DFT results

## V2BC (Cmcm)
r2SCAN results
net magnetization: 0.0 μB/atom